Calculations on ordered Sn0.375Si0.125Ge0.5 (space group Cm, no. 8) (uniaxial [001] strain of -3%) with PET-OMat-S (machine-learned potential) yield a V/N of 27.6 Å^3/atom. With SOGGA, we obtain for NaCa2BiO (space group P4/mmm, no. 123) an elastic modulus C13 of 23.66 GPa, an elastic modulus C33 of 100.7 GPa, an elastic modulus C44 of 42.73 GPa, a Poisson's ratio ν_H in the Hill approximation of 0.184, an aggregate compressional wave velocity V_P of 4.660 km s⁻¹ and an isotropic aggregate V_S of 2.900 km s⁻¹.